Calculated properties

With r2SCAN+rVV10, we obtain for the band of the Si-O stretch of OH bonded to Si (the higher in wavenumber of 2 such; 2 modes per cell) at the reacting site after the step O-H* + SiMe3(NMe2) → O-SiMe2(NMe2)* + CH4 on amorphous SiO₂ surface model (OH coverage = 4.1 nm⁻²) (simulation cell of 1.5 nm²) (remark: such values missed their lab check in r2SCAN+rVV10; one small patch, and a learned potential made the glass; noisy force constants; the product may have lower forms) an intensity-weighted average harmonic wavenumber of 988 cm⁻¹ and a harmonic freq. (deuterated, H → D) of 983 cm⁻¹.